First-principles data

amorphous 62.5Si3N4–37.5AlN (mol%) by r2SCAN+rVV10 (remark: a learned potential made the glass; this method failed its lab check; its conductivities tend to be low) -> Allen-Feldman thermal conductivity at 600 K 1.90 W/m·K
amorphous Ta59Y22Si19 oxide by r2SCAN+rVV10 (remark: a learned potential made the glass; this method failed its lab check; its conductivities tend to be low) -> Allen-Feldman thermal conductivity at 100 K 0.345 W/m·K, Allen-Feldman thermal conductivity at 150 K 0.453 W/m·K, Allen-Feldman thermal conductivity at 200 K 0.529 W/m·K, Allen-Feldman thermal conductivity at 250 K 0.585 W/m·K, Allen-Feldman thermal conductivity at 400 K 0.683 W/m·K, Allen-Feldman thermal conductivity at 500 K 0.717 W/m·K
amorphous Ga40Sn40In20 oxide by r2SCAN+rVV10 (remark: a learned potential made the glass; this method failed its lab check; its conductivities tend to be low) -> Allen-Feldman thermal conductivity at 100 K 0.454 W/m·K, Allen-Feldman thermal conductivity at 150 K 0.608 W/m·K, Allen-Feldman thermal conductivity at 200 K 0.714 W/m·K, Allen-Feldman thermal conductivity at 250 K 0.788 W/m·K, Allen-Feldman thermal conductivity at 400 K 0.904 W/m·K, Allen-Feldman thermal conductivity at 500 K 0.939 W/m·K
amorphous Si-Zn-La-O (cation ratio Si:Zn:La = 58:27:15) by r2SCAN+rVV10 (remark: a learned potential made the glass; this method failed its lab check; its conductivities tend to be low) -> Allen-Feldman thermal conductivity at 100 K 0.363 W/m·K, Allen-Feldman thermal conductivity at 150 K 0.471 W/m·K, Allen-Feldman thermal conductivity at 200 K 0.544 W/m·K, Allen-Feldman thermal conductivity at 250 K 0.597 W/m·K, Allen-Feldman thermal conductivity at 400 K 0.693 W/m·K, Allen-Feldman thermal conductivity at 500 K 0.729 W/m·K
amorphous Zr24.1Y13.6O49.9N12.5 by r2SCAN+rVV10 (remark: a learned potential made the glass; this method failed its lab check; its conductivities tend to be low) -> Allen-Feldman thermal conductivity at 100 K 0.493 W/m·K, Allen-Feldman thermal conductivity at 150 K 0.684 W/m·K, Allen-Feldman thermal conductivity at 200 K 0.814 W/m·K, Allen-Feldman thermal conductivity at 250 K 0.902 W/m·K, Allen-Feldman thermal conductivity at 400 K 1.03 W/m·K, Allen-Feldman thermal conductivity at 500 K 1.07 W/m·K
amorphous Ge43Si19Te38 by r2SCAN+rVV10 (remark: a learned potential made the glass; this method failed its lab check; its conductivities tend to be low) -> Allen-Feldman thermal conductivity at 100 K 0.157 W/m·K, Allen-Feldman thermal conductivity at 150 K 0.167 W/m·K, Allen-Feldman thermal conductivity at 200 K 0.172 W/m·K, Allen-Feldman thermal conductivity at 250 K 0.174 W/m·K, Allen-Feldman thermal conductivity at 400 K 0.177 W/m·K, Allen-Feldman thermal conductivity at 500 K 0.177 W/m·K
amorphous Si-P-Y-O (cation ratio Si:P:Y = 71:18:11) by r2SCAN+rVV10 (remark: a learned potential made the glass; this method failed its lab check; its conductivities tend to be low) -> Allen-Feldman thermal conductivity at 600 K 0.917 W/m·K
amorphous germanium-arsenic-tellurium-sulfur (24 at.% Ge, 15 at.% As, 29 at.% Te and 32 at.% S) by r2SCAN+rVV10 (remark: a learned potential made the glass; this method failed its lab check; its conductivities tend to be low) -> Allen-Feldman thermal conductivity at 600 K 0.145 W/m·K
amorphous IGZO (In:Zn:Ga = 60:27:13) by r2SCAN+rVV10 (remark: a learned potential made the glass; this method failed its lab check; its conductivities tend to be low) -> Allen-Feldman thermal conductivity at 600 K 0.865 W/m·K
amorphous Si-Ge-B-La-O (cation ratio Si:Ge:B:La = 65:15:11:9) by r2SCAN+rVV10 (remark: a learned potential made the glass; this method failed its lab check; its conductivities tend to be low) -> Allen-Feldman thermal conductivity at 600 K 0.792 W/m·K
amorphous Si45H39C16 at 2.186 g/cm³ by r2SCAN+rVV10 (remark: a learned potential made the glass; the alloy has partly unmixed; this method failed its lab check; its conductivities tend to be low) -> Allen-Feldman thermal conductivity at 100 K 0.355 W/m·K, Allen-Feldman thermal conductivity at 150 K 0.460 W/m·K, Allen-Feldman thermal conductivity at 200 K 0.521 W/m·K, Allen-Feldman thermal conductivity at 250 K 0.558 W/m·K, Allen-Feldman thermal conductivity at 400 K 0.611 W/m·K, Allen-Feldman thermal conductivity at 500 K 0.626 W/m·K
amorphous Si92Mg8 oxynitride with 17% N by r2SCAN+rVV10 (remark: a learned potential made the glass; this method failed its lab check; its conductivities tend to be low) -> Allen-Feldman thermal conductivity at 100 K 0.439 W/m·K, Allen-Feldman thermal conductivity at 150 K 0.640 W/m·K, Allen-Feldman thermal conductivity at 200 K 0.784 W/m·K, Allen-Feldman thermal conductivity at 250 K 0.891 W/m·K, Allen-Feldman thermal conductivity at 400 K 1.08 W/m·K, Allen-Feldman thermal conductivity at 500 K 1.15 W/m·K